First-principles data

| Formula | Space group | Case | Theory | HSE06 refractive index at 589 nm | Birefringence at 589 nm from the HSE06 band structure |
|---|---|---|---|---|---|
| 6H-Ba₄Ta₂O₉ | P6₃/m | wavelength: 589 | HSE06 hybrid DFT | 1.90 | 0.066 |
| Bi₂TiO₅ (bismuth titanium oxide) | Cmc2₁ | wavelength: 589 | HSE06 hybrid DFT | 2.22 | 0.019 |